As₃La₄Se (Cmmm), element: Se by r²SCAN, harmonic => RMS displacement of Se along one axis at 298 K (r2SCAN) 0.087 Å